Calculated properties

formula & symmetry & case & theory & density of states within about 0.2 eV of the Fermi level [states/eV per atom] \\
\hline
Ca-Mg compound Ca3Mg4 & P6_3/m, hexagonal & (0001) surface, slab thickness = 8.2 Å & HSE06 & 0.701 \\